Simulation summary

Crystal & Symmetry & Theory & Remark & Result \\
\hline
UIrGe3 & I4mm & DFT (PBE) & - & max. atomic moment 2.40 μB; J_s 0.00 T; absolute spin polarisation at the Fermi level 0.0 %; energy of the lowest non-ferromagnetic order relative to the ferromagnetic state -18 meV per magnetic atom \\
CaGe4Mn4Y & P4/mmm, #123 & DFT (r2SCAN) & - & max. atomic moment 3.57 μB; J_s 0.00 T; absolute spin polarisation at the Fermi level 0.0 %; energy of the lowest non-ferromagnetic order relative to the ferromagnetic state -120 meV per magnetic atom \\
CaGe4Mn3O12 & Im-3, #204 & DFT (r2SCAN) & - & max. atomic moment 4.16 μB; J_s 0.00 T; energy of the lowest non-ferromagnetic order relative to the ferromagnetic state -6 meV per magnetic atom \\
LiMnO5S & P-1, #2 & r²SCAN+U & - & max. atomic moment 3.29 μB; J_s 0.00 T; energy of the lowest non-ferromagnetic order relative to the ferromagnetic state -2 meV per magnetic atom \\
CoMnN4Si2 & P222_1, #17 & DFT (r2SCAN) & - & max. atomic moment 3.71 μB; J_s 0.00 T; energy of the lowest non-ferromagnetic order relative to the ferromagnetic state -295.2 meV per magnetic atom \\
CuF5Ni & C2/c, #15 & r²SCAN+U & - & max. atomic moment 1.68 μB; J_s 0.00 T; energy of the lowest non-ferromagnetic order relative to the ferromagnetic state -3 meV per magnetic atom \\
CrMnO6Y2 & P2_1/c, #14 & r²SCAN+U & - & max. atomic moment 3.33 μB; J_s 0.00 T; energy of the lowest non-ferromagnetic order relative to the ferromagnetic state -8 meV per magnetic atom \\
MnTaWO6 & P42nm & r²SCAN+U & - & max. atomic moment 4.13 μB; J_s 0.00 T; energy of the lowest non-ferromagnetic order relative to the ferromagnetic state -31 meV per magnetic atom \\
Nb5O12 & I-4, #82 & DFT (r2SCAN) & - & max. atomic moment 0.11 μB; J_s 0.05 T; absolute spin polarisation at the Fermi level 91 %; energy of the lowest non-ferromagnetic order relative to the ferromagnetic state 18 meV per magnetic atom \\
ScFe3C2 & P6/mmm & DFT (r2SCAN) & the magnetic order is undecided & max. atomic moment 1.02 μB; J_s 0.51 T; absolute spin polarisation at the Fermi level 49 %; energy of the lowest non-ferromagnetic order relative to the ferromagnetic state 3 meV per magnetic atom \\
Ag2Cs3O4 & Cmcm, #63 & DFT (r2SCAN) & - & max. atomic moment 0.36 μB; J_s 0.00 T; energy of the lowest non-ferromagnetic order relative to the ferromagnetic state -12 meV per magnetic atom \\
Cl6OsRb & F-43m, #216 & r²SCAN+rVV10 & - & max. atomic moment 1.64 μB; J_s 0.00 T; energy of the lowest non-ferromagnetic order relative to the ferromagnetic state -22 meV per magnetic atom \\